Simulation summary

Calculations on wurtzite-phase AlN in which 12.5% of the cations are replaced by magnesium and 12.5% by hafnium, with the substituents filling neighboring basal cation layers one by one (σ = 0, Al36Mg6Hf6N48 cell, lowest unconstrained +P → −P path found for 48 f.u.) with r2SCAN+rVV10 (remark: not checked against measurements) yield an energy barrier to polarisation reversal, ΔEb of 82.3 meV per formula unit.
Calculations on HfO2 (polar orthorhombic, No. 29) doped with Mg and Ta on 6.25% and 12.5% of the cation sites respectively (σ = 0, Hf26Ta4Mg2O64 SQS (one configuration), homogeneous P reversal through Pbcm, O anions traversing the metal planes) with DFT (LDA) (remark: not checked against measurements) yield an energy barrier to polarisation reversal, ΔEb of 165.2 meV per formula unit, an E_reversed − E_initial (dopants fixed in place) of 3.9 meV per formula unit and a ferroelectric polarization Ps along c, half of the total reversal 2P_s of 69.3 μC cm⁻².
Calculations on La-doped polar orthorhombic HfO2 (Pca2₁) with La on 6.25% of cation sites and charge-compensating vacancies on 1.56% of O sites ((111) epitaxial film, biaxial strain of -2%, alloy modelled by one Hf30La2O63 SQS, spatially uniform switching by oxygen transit through the metal planes, via Pbcm) with HSE06 on r2SCAN+rVV10 geometries (remark: not checked against measurements) yield an energy barrier to polarisation reversal, ΔEb of 165.3 meV per formula unit.
With DFT-PBEsol, we obtain for ZrO2 (polar orthorhombic, No. 29) doped with Mg and Ta on 3.12% and 6.25% of the cation sites respectively (cell relaxed to zero stress, single Zr29Ta2MgO64 SQS, all units switched together via the tetragonal structure) (remark: not checked against measurements) an energy barrier to polarisation reversal, ΔEb of 39.2 meV per formula unit, an E_reversed − E_initial (dopants fixed in place) of -0.9 meV per formula unit and a ferroelectric polarization Ps along c, half of the total reversal 2P_s of 54.2 μC cm⁻².
With DFT-r2SCAN, we obtain for Hf0.5Zr0.5O2 (Pca2₁) doped with Ti at 12.5% of the cation sublattice ((111) film, 0% biaxial strain, Hf14Zr14Ti4O64 SQS cell, homogeneous polarization switching with polar and spacer layers interchanged) (remark: not checked against measurements; another path to the same state is lower) an energy barrier to polarisation reversal, ΔEb of 32.9 meV per formula unit.
With DFT (LDA), we obtain for wz-AlN:Mg,W with 12.5% Mg and 4.17% W as percentages of all cation sites (no applied stress, one quasirandom Al40Mg6W2N48 supercell, single-domain homogeneous reversal by way of the h-BN-type structure) (remark: not checked against measurements) an energy barrier to polarisation reversal, ΔEb of 105.7 meV per formula unit, an E_reversed − E_initial (dopants fixed in place) of 3.3 meV per formula unit and a ferroelectric polarization Ps along c, half of the total reversal 2P_s of 126.7 μC cm⁻².
Calculations on wz-AlN:Ca,Hf with 16.7% Ca and 16.7% Hf as percentages of all cation sites ((0001)-oriented film at 0% biaxial strain, single Al32Ca8Hf8N48 special quasirandom structure, lowest unconstrained polarization-switching path found for 48 formula units) with DFT (LDA) (remark: not checked against measurements) yield an energy barrier to polarisation reversal, ΔEb of 41.4 meV per formula unit.
Calculations on wurtzite Al0.75Sc0.25N with Ca on 8.33% of the cation sites and Ti on 8.33% of the cation sites (stress-free, one quasi-random Al28Sc12Ti4Ca4N48 cell, lowest unconstrained path found for polarization reversal in 48 formula units) with r2SCAN+rVV10 (remark: not checked against measurements) yield an energy barrier to polarisation reversal, ΔEb of 60.3 meV per formula unit.
Calculations on wz-AlN:In,La with 16.7% In and 16.7% La as percentages of all cation sites (no applied stress, one quasirandom Al32In8La8N48 supercell, single-domain homogeneous reversal by way of the h-BN-type structure) with HSE06 on r2SCAN+rVV10 geometries (remark: not checked against measurements) yield an energy barrier to polarisation reversal, ΔEb of 324.1 meV per formula unit.
With DFT-r2SCAN, we obtain for ZrO2 (Pca2₁) doped with Sn at 6.25% of the cation sublattice ((001)-oriented film at -2% biaxial strain, single Zr30Sn2O64 special quasirandom structure, lowest unconstrained polarization-switching path found for 32 formula units) (remark: not checked against measurements; the path passes a structure below both polar states) an energy barrier to polarisation reversal, ΔEb of 27.7 meV per formula unit.
With DFT-r2SCAN, we obtain for Gd-doped polar orthorhombic HfO2 (Pca2₁) with Gd on 6.25% of cation sites and charge-compensating vacancies on 1.56% of O sites ((001)-oriented film at -2% biaxial strain, single Hf30Gd2O63 special quasirandom structure, lowest unconstrained polarization-switching path found for 32 formula units) (remark: not checked against measurements; the path passes a structure below both polar states) an energy barrier to polarisation reversal, ΔEb of 29.2 meV per formula unit.
With DFT (LDA), we obtain for wz-GaN:Be,Ge with 16.7% Be and 16.7% Ge as percentages of all cation sites (no applied stress, one quasirandom Ga32Be8Ge8N48 supercell, single-domain homogeneous reversal by way of the h-BN-type structure) (remark: not checked against measurements) an energy barrier to polarisation reversal, ΔEb of 462.0 meV per formula unit, an E_reversed − E_initial (dopants fixed in place) of 2.0 meV per formula unit and a ferroelectric polarization Ps along c, half of the total reversal 2P_s of 142.5 μC cm⁻².
Calculations on wz-AlN:Be,Zr with 12.5% Be and 12.5% Zr as percentages of all cation sites (zero stress, one Al36Be6Zr6N48 SQS supercell, best unconstrained minimum-energy path found for switching 48 f.u.) with DFT-r2SCAN (remark: not checked against measurements) yield an energy barrier to polarisation reversal, ΔEb of 52.5 meV per formula unit.
Calculations on wz-AlN:Ca,Si with 16.7% Ca and 16.7% Si as percentages of all cation sites ((0001) epitaxial film, biaxial strain of 0%, alloy modelled by one Al32Ca8Si8N48 SQS, spatially uniform P reversal passing through hexagonal BN-like layers) with r2SCAN+rVV10 (remark: not checked against measurements) yield an energy barrier to polarisation reversal, ΔEb of 484.5 meV per formula unit, an E_reversed − E_initial (dopants fixed in place) of -8.5 meV per formula unit and a ferroelectric polarization Ps along c, half of the total reversal 2P_s of 127.5 μC cm⁻².
Calculations on polar orthorhombic (Pca21) Hf0.75Zr0.25O2 with Gd on 6.25% of the cation sites and compensating vacancies on 1.56% of the O sites (stress-free, one quasi-random Hf23Zr7Gd2O63 cell, uniform polarization reversal with oxygen crossing the cation planes, through Pbcm) with r2SCAN+rVV10 (remark: not checked against measurements) yield an energy barrier to polarisation reversal, ΔEb of 151.1 meV per formula unit, an E_reversed − E_initial (dopants fixed in place) of 2.8 meV per formula unit and a ferroelectric polarization Ps along c, half of the total reversal 2P_s of 66.4 μC cm⁻².
With HSE06 on r2SCAN+rVV10 geometries, we obtain for wurtzite GaN with Sr on 4.17% of the cation sites and Sn on 4.17% of the cation sites (stress-free, one quasi-random Ga44Sr2Sn2N48 cell, uniform polarization reversal through the layered hexagonal structure) (remark: not checked against measurements) an energy barrier to polarisation reversal, ΔEb of 458.4 meV per formula unit.
Calculations on Al-doped polar orthorhombic Hf0.75Zr0.25O2 (Pca2₁) with Al on 6.25% of cation sites and charge-compensating vacancies on 1.56% of O sites (σ = 0, Hf23Zr7Al2O63 SQS (one configuration), homogeneous P reversal through Pbcm, O anions traversing the metal planes) with DFT (LDA) (remark: not checked against measurements) yield an energy barrier to polarisation reversal, ΔEb of 141.4 meV per formula unit, an E_reversed − E_initial (dopants fixed in place) of 9.3 meV per formula unit and a ferroelectric polarization Ps along c, half of the total reversal 2P_s of 70.9 μC cm⁻².
With DFT (LDA), we obtain for polar orthorhombic (Pca21) HfO2 with Gd on 12.5% of the cation sites and compensating vacancies on 3.12% of the O sites ((111) film at +2% biaxial strain, one quasi-random Hf28Gd4O62 cell, uniform polarization reversal with oxygen crossing the cation planes, through Pbcm) (remark: not checked against measurements) an energy barrier to polarisation reversal, ΔEb of 186.5 meV per formula unit, an E_reversed − E_initial (dopants fixed in place) of 21.7 meV per formula unit and a ferroelectric polarization Ps along c, half of the total reversal 2P_s of 73.1 μC cm⁻².
Calculations on ZrO2 (polar orthorhombic, No. 29) doped with La and Mo on 12.5% and 6.25% of the cation sites respectively (zero stress, one Zr26La4Mo2O64 SQS supercell, best unconstrained minimum-energy path found for switching 32 f.u.) with DFT-r2SCAN (remark: not checked against measurements; the path passes a structure below both polar states; its saddle is one of uniform reversal) yield an energy barrier to polarisation reversal, ΔEb of 0.1 meV per formula unit.
Calculations on Hf0.5Zr0.5O2 (polar orthorhombic, No. 29) doped with Sr and W on 3.12% and 3.12% of the cation sites respectively (zero stress, one Hf15Zr15SrWO64 SQS supercell, best unconstrained minimum-energy path found for switching 32 f.u.) with DFT-r2SCAN (remark: not checked against measurements; its saddle is one of uniform reversal) yield an energy barrier to polarisation reversal, ΔEb of 32.1 meV per formula unit.
With DFT-r2SCAN, we obtain for wz-AlN:Zn,Ti with 16.7% Zn and 16.7% Ti as percentages of all cation sites ((0001)-oriented film at +3% biaxial strain, single Al32Zn8Ti8N48 special quasirandom structure, lowest unconstrained polarization-switching path found for 48 formula units) (remark: not checked against measurements) an energy barrier to polarisation reversal, ΔEb of 65.0 meV per formula unit.
Calculations on wz-ZnO:Na,Ga with 8.33% Na and 8.33% Ga as percentages of all cation sites (zero stress, one Zn40Na4Ga4O48 SQS supercell, best unconstrained minimum-energy path found for switching 48 f.u.) with r2SCAN+rVV10 (remark: not checked against measurements) yield an energy barrier to polarisation reversal, ΔEb of 53.0 meV per formula unit.
With r2SCAN+rVV10, we obtain for polar orthorhombic (Pca21) Hf0.5Zr0.5O2 with Al on 6.25% of the cation sites and W on 3.12% of the cation sites (stress-free, one quasi-random Zr15Hf14Al2WO64 cell, uniform polarization reversal with the polar and spacer layers swapping roles) (remark: not checked against measurements; another path to the same state is lower) an energy barrier to polarisation reversal, ΔEb of 50.7 meV per formula unit.
With r2SCAN+rVV10, we obtain for Y-doped polar orthorhombic HfO2 (Pca2₁) with Y on 12.5% of cation sites and charge-compensating vacancies on 3.12% of O sites ((111) epitaxial film, biaxial strain of -2%, alloy modelled by one Hf28Y4O62 SQS, spatially uniform switching by oxygen transit through the metal planes, via Pbcm) (remark: not checked against measurements) an energy barrier to polarisation reversal, ΔEb of 179.1 meV per formula unit, an E_reversed − E_initial (dopants fixed in place) of 24.4 meV per formula unit, a ferroelectric polarization Ps along c, half of the total reversal 2P_s of 74.5 μC cm⁻² and an out-of-plane spontaneous polarisation of 44.3 μC cm⁻².
With DFT (LDA), we obtain for Hf0.5Zr0.5O2 (Pca2₁) doped with Ce at 12.5% of the cation sublattice ((001) film, +2% biaxial strain, Hf14Zr14Ce4O64 SQS cell, homogeneous polarization switching with polar and spacer layers interchanged) (remark: not checked against measurements) an energy barrier to polarisation reversal, ΔEb of 22.4 meV per formula unit, an E_reversed − E_initial (dopants fixed in place) of 3.9 meV per formula unit and a ferroelectric polarization Ps along c, half of the total reversal 2P_s of 44.9 μC cm⁻².
With DFT (LDA), we obtain for HfO2 (polar orthorhombic, No. 29) doped with Y and V on 9.38% and 9.38% of the cation sites respectively (cell relaxed to zero stress, single Hf26Y3V3O64 SQS, all units switched together via the tetragonal structure) (remark: not checked against measurements) an energy barrier to polarisation reversal, ΔEb of 44.1 meV per formula unit, an E_reversed − E_initial (dopants fixed in place) of 9.7 meV per formula unit and a ferroelectric polarization Ps along c, half of the total reversal 2P_s of 46.7 μC cm⁻².
With HSE06 on r2SCAN+rVV10 geometries, we obtain for ZrO2 (polar orthorhombic, No. 29) doped with Y and V on 9.38% and 9.38% of the cation sites respectively (cell relaxed to zero stress, single Zr26Y3V3O64 SQS, all units switched together via the tetragonal structure) (remark: not checked against measurements; the polar phase is strongly distorted) an energy barrier to polarisation reversal, ΔEb of 22.3 meV per formula unit.
Calculations on polar orthorhombic (Pca21) Hf0.5Zr0.5O2 with Ba on 3.12% of the cation sites and compensating vacancies on 1.56% of the O sites ((001) film at -1% biaxial strain, one quasi-random Zr16Hf15BaO63 cell, uniform polarization reversal with the polar and spacer layers swapping roles) with r2SCAN+rVV10 (remark: not checked against measurements) yield an energy barrier to polarisation reversal, ΔEb of 74.2 meV per formula unit, an E_reversed − E_initial (dopants fixed in place) of 33.7 meV per formula unit and a ferroelectric polarization Ps along c, half of the total reversal 2P_s of 52.2 μC cm⁻².
With HSE06 on r2SCAN+rVV10 geometries, we obtain for Sc-doped polar orthorhombic HfO2 (Pca2₁) with Sc on 12.5% of cation sites and charge-compensating vacancies on 3.12% of O sites ((001) epitaxial film, biaxial strain of +2%, alloy modelled by one Hf28Sc4O62 SQS, spatially uniform switching by oxygen transit through the metal planes, via Pbcm) (remark: not checked against measurements; includes an atom's hop to another site) an energy barrier to polarisation reversal, ΔEb of 192.3 meV per formula unit.
Calculations on ZrO2 (polar orthorhombic, No. 29) doped with Al and V on 3.12% and 3.12% of the cation sites respectively (cell relaxed to zero stress, single Zr30AlVO64 SQS, all units switched together via the tetragonal structure) with r2SCAN+rVV10 (remark: not checked against measurements) yield an energy barrier to polarisation reversal, ΔEb of 20.5 meV per formula unit, an E_reversed − E_initial (dopants fixed in place) of 3.2 meV per formula unit and a ferroelectric polarization Ps along c, half of the total reversal 2P_s of 46.0 μC cm⁻².